When Ho6Zn23 (Fm-3m) is calculated with r2SCAN meta-GGA, the states at the Fermi level per eV per atom of its element (Ho 5d) is 0.74 and the states at the Fermi level per eV per atom of its element (Zn 3d) is 0.008. When ScCo$_{4}$B (P6/mmm) is calculated with r2SCAN meta-GGA, the states at the Fermi level per eV per atom of its element (Sc 3d) is 0.52, the states at the Fermi level per eV per atom of its element (Co 3d) is 1.12 and the states at the Fermi level per eV per atom of its element (B 2p) is 0.20. We ran r2SCAN meta-GGA on Mg$_{2}$Sb (I4/mmm) and found that its states at the Fermi level per eV per atom of its element (Sb 5s) is 0.019 and its states at the Fermi level per eV per atom of its element (Sb 5p) is 0.22. We ran r2SCAN meta-GGA on Mn$_{2}$CuZn$_{12}$ (Pmmm) and found that its states at the Fermi level per eV per atom of its element (Mn 3d) is 0.56, its states at the Fermi level per eV per atom of its element (Cu 3d) is 0.070 and its states at the Fermi level per eV per atom of its element (Zn 3d) is 0.007. We ran r2SCAN meta-GGA on ZrTi$_{2}$ZnN (P4/mmm) and found that its states at the Fermi level per eV per atom of its element (Zr 4d) is 0.60, its states at the Fermi level per eV per atom of its element (Ti 3d) is 0.78, its states at the Fermi level per eV per atom of its element (Zn 3d) is 0.018 and its states at the Fermi level per eV per atom of its element (N 2p) is 0.033. When NdZnTl (P6$_{3}$/mmc) is calculated with r2SCAN meta-GGA, the states at the Fermi level per eV per atom of its element (Nd 5d) is 0.88, the states at the Fermi level per eV per atom of its element (Zn 3d) is 0.010, the states at the Fermi level per eV per atom of its element (Tl 6s) is 0.005 and the states at the Fermi level per eV per atom of its element (Tl 6p) is 0.22. When CoPt$_{2}$S$_{4}$ (Imma) is calculated with r2SCAN meta-GGA, the states at the Fermi level per eV per atom of its element (Co 3d) is 0.47, the states at the Fermi level per eV per atom of its element (Pt 5d) is 0.46 and the states at the Fermi level per eV per atom of its element (S 3p) is 0.34. We ran r2SCAN meta-GGA on Ti$_{4}$Ni$_{15}$Zn (P4/mmm) and found that its states at the Fermi level per eV per atom of its element (Ti 3d) is 0.12, its states at the Fermi level per eV per atom of its element (Ni 3d) is 0.26 and its states at the Fermi level per eV per atom of its element (Zn 3d) is 0.010. We ran r2SCAN meta-GGA on Y$_{4}$Cu$_{2}$Ga$_{5}$ (P2/m) and found that its states at the Fermi level per eV per atom of its element (Y 4d) is 0.97, its states at the Fermi level per eV per atom of its element (Cu 3d) is 0.10, its states at the Fermi level per eV per atom of its element (Ga 4s) is 0.036 and its states at the Fermi level per eV per atom of its element (Ga 4p) is 0.44. We ran r2SCAN meta-GGA on Sc$_{5}$Ru$_{4}$Pb (P4/mmm) and found that its states at the Fermi level per eV per atom of its element (Sc 3d) is 0.36, its states at the Fermi level per eV per atom of its element (Ru 4d) is 0.28, its states at the Fermi level per eV per atom of its element (Pb 6s) is 0.033 and its states at the Fermi level per eV per atom of its element (Pb 6p) is 0.22. We ran r2SCAN meta-GGA on Ba$_{2}$Mg$_{16}$Zn (R3m) and found that its states at the Fermi level per eV per atom of its element (Ba 5d) is 1.29 and its states at the Fermi level per eV per atom of its element (Zn 3d) is 0.003. When Sc2PSe (R-3m) is calculated with r2SCAN meta-GGA, the states at the Fermi level per eV per atom of its element (Sc 3d) is 0.67, the states at the Fermi level per eV per atom of its element (P 3p) is 0.057 and the states at the Fermi level per eV per atom of its element (Se 4p) is 0.071. When ZnHf$_{6}$N$_{3}$ (P2$_{1}$/m) is calculated with r2SCAN meta-GGA, the states at the Fermi level per eV per atom of its element (Zn 3d) is 0.021, the states at the Fermi level per eV per atom of its element (Hf 5d) is 0.59 and the states at the Fermi level per eV per atom of its element (N 2p) is 0.088. When NdIr$_{3}$B$_{2}$ (P6/mmm) is calculated with r2SCAN meta-GGA, the states at the Fermi level per eV per atom of its element (Nd 5d) is 0.47, the states at the Fermi level per eV per atom of its element (Ir 5d) is 0.38 and the states at the Fermi level per eV per atom of its element (B 2p) is 0.14. We ran r2SCAN meta-GGA on KCoVS$_{3}$ (P2$_{1}$/m) and found that its states at the Fermi level per eV per atom of its element (Co 3d) is 0.25, its states at the Fermi level per eV per atom of its element (V 3d) is 0.29 and its states at the Fermi level per eV per atom of its element (S 3p) is 0.056. When LiLaMg$_{11}$ (C2/m) is calculated with r2SCAN meta-GGA, the states at the Fermi level per eV per atom of its element (La 5d) is 1.35 and the states at the Fermi level per eV per atom of its element (La 4f) is 0.080. When Mg5In4 (I4/mmm) is calculated with r2SCAN meta-GGA, the states at the Fermi level per eV per atom of its element (In 5s) is 0.12 and the states at the Fermi level per eV per atom of its element (In 5p) is 0.44. When CaLa$_{2}$MgN (P4/mmm) is calculated with r2SCAN+rVV10, the states at the Fermi level per eV per atom of its element (Ca 3d) is 0.50, the states at the Fermi level per eV per atom of its element (La 5d) is 1.32, the states at the Fermi level per eV per atom of its element (La 4f) is 0.079 and the states at the Fermi level per eV per atom of its element (N 2p) is 0.050. When Au$_{5}$Ge$_{2}$Bi$_{2}$ (C2/m) is calculated with r2SCAN meta-GGA, the states at the Fermi level per eV per atom of its element (Au 5d) is 0.083, the states at the Fermi level per eV per atom of its element (Ge 4s) is 0.062, the states at the Fermi level per eV per atom of its element (Ge 4p) is 0.37, the states at the Fermi level per eV per atom of its element (Bi 6s) is 0.015 and the states at the Fermi level per eV per atom of its element (Bi 6p) is 0.53. When Sr2MnRh4Sb3 (P-4m2) is calculated with r2SCAN meta-GGA, the states at the Fermi level per eV per atom of its element (Sr 4d) is 0.40, the states at the Fermi level per eV per atom of its element (Mn 3d) is 0.18, the states at the Fermi level per eV per atom of its element (Rh 4d) is 0.59, the states at the Fermi level per eV per atom of its element (Sb 5s) is 0.025 and the states at the Fermi level per eV per atom of its element (Sb 5p) is 0.51. When FeCoNi$_{3}$ (Cmcm) is calculated with r2SCAN meta-GGA, the states at the Fermi level per eV per atom of its element (Fe 3d) is 0.33, the states at the Fermi level per eV per atom of its element (Co 3d) is 0.91 and the states at the Fermi level per eV per atom of its element (Ni 3d) is 0.42. We ran r2SCAN meta-GGA on Sc3CuGe3 (C2/m) and found that its states at the Fermi level per eV per atom of its element (Sc 3d) is 0.78, its states at the Fermi level per eV per atom of its element (Cu 3d) is 0.10, its states at the Fermi level per eV per atom of its element (Ge 4s) is 0.011 and its states at the Fermi level per eV per atom of its element (Ge 4p) is 0.17. When ordered BaGa$_{0.25}$Al$_{0.75}$ (Pmm2) is calculated with r2SCAN meta-GGA, the states at the Fermi level per eV per atom of its element (Ba 5d) is 0.74, the states at the Fermi level per eV per atom of its element (Ga 4s) is 0.024, the states at the Fermi level per eV per atom of its element (Ga 4p) is 0.72 and the states at the Fermi level per eV per atom of its element (Al 3p) is 0.70. When La6RuSn2 (P-62m) is calculated with r2SCAN meta-GGA, the states at the Fermi level per eV per atom of its element (La 5d) is 1.15, the states at the Fermi level per eV per atom of its element (La 4f) is 0.12, the states at the Fermi level per eV per atom of its element (Ru 4d) is 0.73, the states at the Fermi level per eV per atom of its element (Sn 5s) is 0.024 and the states at the Fermi level per eV per atom of its element (Sn 5p) is 0.22.